Compound  Space group  System  Method  Remark  Result  experiment
TiVSi  R3m  -  rev-vdW-DF2  -  density of states within about 0.4 eV of the Fermi level 0.957 states/eV per atom  -
Rh$_5$B$_4$  P6$_3$/mmc  -1% uniaxial strain along [11-20]  DFT-r2SCAN  doubtful  density of states within about 0.4 eV of the Fermi level 0.313 states/eV per atom  -
SrMnTiSe$_4$  Imma  -1.5% biaxial strain in the (001) plane  DFT-PBEsol  -  density of states within about 0.4 eV of the Fermi level 0.264 states/eV per atom; spin polarisation near the Fermi level 46.40 %; largest spin moment on one atom 4.058 μB; energy relative to the unstrained cell 2.694 meV/atom; mean in-plane stress, positive in tension -1.143 GPa  -
hexagonal Mg$_2$Ni  P6$_2$22  +1.5% biaxial strain in the (10-10) plane, other dimensions held  SCAN  -  density of states within about 0.4 eV of the Fermi level 0.487 states/eV per atom  -
RuCoNi2Si8  P2/m  -  DFT-PBEsol  -  density of states within about 0.4 eV of the Fermi level 0.251 states/eV per atom  -
CuS  P6$_3$/mmc  on the lattice of CuSe  PBE+D3(BJ)  -  density of states within about 0.4 eV of the Fermi level 0.401 states/eV per atom  -
Ca2SbVO6  P21/c  -  DFT-PBE  -  density of states within about 0.4 eV of the Fermi level 0.268 states/eV per atom; spin polarisation near the Fermi level 72.91 %; largest spin moment on one atom 1.487 μB  -
Fe  I4/mmm  -  DFT-PBE  -  density of states within about 0.4 eV of the Fermi level 1.259 states/eV per atom; largest spin moment on one atom 1.547 μB  Fe (fcc, Fm-3m): ordered moment = 0.7 μB (for Fe, metastable fcc phase)